Computed values

Calculations on the barium zirconium titanium oxide Ba2ZrTiO6 (#225) with DFT (r2SCAN) yield an average electron effective mass of 0.66 m_e. With DFT (PBEsol), we obtain for CuAu-ordered GaInP2 (#115) ((001) in-plane biaxial strain of +2.4%) a (001) out-of-plane strain of -2.444 %.